DFT results

With r2SCAN meta-GGA, we obtain for tetragonal ScTaCo2 (P4/mmm) an elastic stiffness constant C11 of 248 GPa, an elastic stiffness constant C12 of 114 GPa, an elastic stiffness constant C13 of 89.1 GPa, an elastic stiffness constant C33 of 257 GPa, an elastic stiffness constant C44 of 83.1 GPa and an elastic stiffness constant C66 of 86.9 GPa.
With r2SCAN meta-GGA, we obtain for cubic TbNi4Cd (F-43m) an elastic stiffness constant C11 of 221 GPa, an elastic stiffness constant C12 of 109 GPa and an elastic stiffness constant C44 of 76.0 GPa.
Calculations on cubic La2CoGa6 (Fm-3m) with r2SCAN meta-GGA yield an elastic stiffness constant C11 of 163 GPa, an elastic stiffness constant C12 of 34.4 GPa and an elastic stiffness constant C44 of 32.4 GPa.
Calculations on monoclinic CaPtInSn (C2/m) with r2SCAN meta-GGA yield an elastic stiffness constant C44 of 64.2 GPa, an elastic stiffness constant C55 of 44.2 GPa, an elastic stiffness constant C66 of 34.2 GPa, an elastic stiffness constant C15 of 1.6 GPa, an elastic stiffness constant C25 of 4.6 GPa and an elastic stiffness constant C35 of 0.8 GPa.